Computed values

HSE03 predicts that a neutral Sn antisite on the Ge site (next to 1 Si and 3 Sn) in Si2GeSn (#156) (supercell size: 36 atoms) has a calculated HOMO-LUMO energy gap ΔE_HL of 0.040 eV.
PBEsol predicts that SrLaAgSTe2 (#63) has a volume of 28 A^3/atom.
vdW-DF2 gives a Pb substitutional on Hf in HfNi2Si2 (#139) (1-in-5 replacement) a DOS near E_F (about ±0.4 eV) of 0.551 states/eV per atom.
r²SCAN+SOC gives the (110) surface of AuSnBi (F-43m) (9.7 Å film) a surface energy of 0.4 J m⁻².
GAM gives a Lu substitutional on Y in Y2Sc3In3N8 (#12) (1-in-4 replacement) (remark: doubtful: it includes the strain energy of another functional's geometry) a ΔE_sub of 0.0 eV.
PET-MAD-S 1.6 (machine-learned potential) predicts that the (11-20) facet of GaAl3P2As2 (#156) (5.9-Å-thick slab) has a surface energy of 0.8 J m⁻².
SevenNet-l3i5 (machine-learned potential) gives a W substitutional on Al in Ti3AlC (#166) (1-in-7 replacement) a ΔE_sub of 1.3 eV.
PBEsol gives a neutral Al monovacancy (next to 11 Al and 1 Ge) in Al8Ge (#139) (27-atom supercell, Ge-rich conditions) (remark: doubtful) an E_f of 0.6 eV.
PBEsol+DMFT predicts that MnRhNiGa (#216) has a largest screened d-shell local moment in the paramagnetic phase of 3.735 μ_B and an instantaneous d-shell moment (maximum over sites) of 3.866 μ_B.
PBEsol gives the (100) facet of Cs4Cl3Br (#139) (7.0-Å-thick slab) an ionization potential of 5.6 eV.
PBEsol predicts that a Cr substitutional on vanadium in ZrVN2 (#141) (1-in-8 replacement) (remark: not the ground state) has a ΔE_sub of 1.1 eV.
r2SCAN gives CoNi2Ga3 (#123) a formation enthalpy of -0.3 eV atom⁻¹.